Computed values

amorphous indium gallium zinc oxide with an atomic ratio of In:Ga:Zn = 2:1:2, Zn atom (bonded to 5 O; to 6 O without the defect; 2.84 Å from the defect) at an O vacancy holding two H (charge +2; as one H on metal and a hydroxyl; the missing O was bonded to 2 In and 2 Zn; nearest metals In at 2.2 Å, In at 2.6 Å, Zn at 2.7 Å, Zn at 3.0 Å and In at 3.8 Å)
functional: DFT (r2SCAN)
remark: such values missed their lab check; a learned potential made the glass; the structure isn't a minimum in HSE06
⁶⁷Zn NMR quadrupolar coupling parameter C_Q: -30.0 MHz
quadrupolar asymmetry parameter ηQ: 0.84

amorphous indium gallium zinc oxide with an atomic ratio of In:Ga:Zn = 5:1:3, Zn atom (bonded to 4 O at 1.87 to 2.08 Å), melt-quench model no. 2, without defects
functional: DFT (r2SCAN)
remark: such values missed their lab check; a learned potential made the glass
⁶⁷Zn NMR quadrupolar coupling parameter C_Q: -22.6 MHz
quadrupolar asymmetry parameter ηQ: 0.82

amorphous indium gallium zinc oxide with an atomic ratio of In:Ga:Zn = 3:1:2, Zn atom (bonded to 4 O; to 5 O without the defect; 3.61 Å from the defect) at an O vacancy holding one H (charge -1; as H on metal; the missing O was bonded to 2 In, 1 Ga and 1 Zn; nearest metals Zn at 1.9 Å, Ga at 2.0 Å, In at 2.1 Å, In at 2.4 Å and Ga at 3.4 Å)
functional: HSE06 on r²SCAN geometries
remark: such values missed their lab check; a learned potential made the glass; it may ionize in a larger cell; metals trap two of the electrons, and in HSE06 such forms are almost never as stable as charge +1
⁶⁷Zn NMR quadrupolar coupling parameter C_Q: 19.1 MHz

amorphous gallium-zinc oxide (1:2 Ga:Zn), Zn atom (bonded to 3 O; to 4 O without the defect; 2.43 Å from the defect) at an O vacancy holding one H (charge +1; as H on metal; the missing O was bonded to 1 Ga and 3 Zn; nearest metals Ga at 1.8 Å, Zn at 1.9 Å, Zn at 2.4 Å, Zn at 3.0 Å and Zn at 3.2 Å)
functional: LAK on r²SCAN geometries
remark: such values missed their lab check; a learned potential made the glass
⁶⁷Zn NMR quadrupolar coupling parameter C_Q: 52.3 MHz